PBEsol gives rhombohedral LiScTe₂ (R3m) a mean electron effective mass of 2.55 electron masses.

PBE gives rhombohedral NbSSe (R3m) (keeping the MoSSe lattice) a density of states within about 0.2 eV of the Fermi level of 0.851 states/eV per atom and a mean Fermi velocity of 2.397 10⁵ m/s.